Simulation summary

MACE-MPA-0 (machine-learned potential) run on ordered Ge0.5Si0.5O2 (space group P-421m, No. 113) finished: formation energy = -2.27 eV per atom
HSEsol run on Cu1 Sb1 Te1 (space group Pnma, No. 62), (110) facet, 8.2 Å film (remark: doubtful: it includes the strain energy of another functional's geometry) finished: surface energy per unit area = 0.52 J/m²